With r²SCAN, we obtain for orthorhombic NpBi2YO8 in Cmmm a nearest neighbours (Np–O) of 1.88 Å, a nearest neighbours (Bi–O) of 2.18 Å and a nearest neighbours (Y–O) of 2.29 Å.
Calculations on orthorhombic SnSrOTe in Pbcm with r2SCAN+rVV10 yield a nearest neighbours (Sn–O) of 2.10 Å, a nearest neighbours (Sr–O) of 2.58 Å and a nearest neighbours (Sn–Te) of 2.87 Å.
Calculations on Ce4CI2Br3 in C2/m with r2SCAN+U yield a nearest neighbours (Ce–C) of 2.56 Å, a nearest neighbours (Ce–Br) of 3.01 Å and a nearest neighbours (Ce–I) of 3.24 Å.
With r²SCAN, we obtain for orthorhombic NiWSi in Pnma a nearest neighbours (Ni–Si) of 2.26 Å and a nearest neighbours (W–Si) of 2.56 Å.
With r2SCAN+rVV10, we obtain for orthorhombic PdSe2 in Cmce a nearest neighbours (Pd–Se) of 2.50 Å.
Calculations on CaNb4Se8 in C2/m with r²SCAN yield a nearest neighbours (Nb–Se) of 2.55 Å and a nearest neighbours (Ca–Se) of 2.87 Å.
With r²SCAN, we obtain for orthorhombic CaSrBa3 in Cmcm a nearest neighbours (Ba–Ca) of 4.15 Å, a nearest neighbours (Ba–Sr) of 4.25 Å and a nearest neighbours (Sr–Sr) of 4.25 Å.
With r2SCAN+rVV10, we obtain for Mg2BiBr in Cmcm a nearest neighbours (Mg–Br) of 2.53 Å and a nearest neighbours (Mg–Bi) of 2.90 Å.
Calculations on monoclinic Ni2AsP in P2_1/c with r²SCAN yield a nearest neighbours (Ni–P) of 2.24 Å and a nearest neighbours (Ni–As) of 2.32 Å.
With r²SCAN, we obtain for YHfPd2 in R-3m a nearest neighbours (Hf–Pd) of 2.74 Å and a nearest neighbours (Y–Pd) of 2.95 Å.
With r²SCAN, we obtain for orthorhombic SrBaP2O7 in Pnma a nearest neighbours (P–O) of 1.51 Å, a nearest neighbours (Sr–O) of 2.45 Å and a nearest neighbours (Ba–O) of 2.67 Å.
Calculations on rhombohedral Au2CuSr in R-3m with r²SCAN yield a nearest neighbours (Cu–Au) of 2.65 Å and a nearest neighbours (Sr–Au) of 3.25 Å.
With r2SCAN+rVV10, we obtain for monoclinic Sn2NpCs3Te6 in C2/m a nearest neighbours (Np–Te) of 3.06 Å, a nearest neighbours (Sn–Te) of 3.14 Å and a nearest neighbours (Cs–Te) of 3.78 Å.
Calculations on monoclinic PaNa3I2Cl6 in C2/m with r2SCAN+rVV10 yield a nearest neighbours (Pa–Cl) of 2.55 Å and a nearest neighbours (Na–I) of 2.97 Å.
Calculations on tetragonal PtIr2Sc3 in P4/mmm with r²SCAN yield a nearest neighbours (Sc–Ir) of 2.78 Å and a nearest neighbours (Sc–Pt) of 2.83 Å.
Calculations on Rh2PdSi2 in P4/mbm with r²SCAN yield a nearest neighbours (Rh–Si) of 2.44 Å and a nearest neighbours (Pd–Si) of 2.63 Å.